According to HSE, NaCdInI2Br2 [Pnma] has a calculated lowest direct bandgap of 3.00 eV and a calculated band gap including spin-orbit coupling of 2.78 eV.
When TiO2 (P42/mnm) is measured, the smallest direct gap is 3.2 eV (rutile) and the density is 4.2 g/cm³ (rutile, 293 K). At the HSE level, rutile TiO2 [P42/mnm] shows a calculated lowest direct bandgap of 3.44 eV, a ρ of 4.29 g/cm^3 and an energy relative to competing phases of 31 meV/atom.
At the HSE level, Mg3WN4 [Pnma] shows a calculated lowest direct bandgap of 4.41 eV.
According to HSE, the vanadium molybdenum sulfide VMo2S4 [C2/m] has a calculated lowest direct bandgap of 0.83 eV.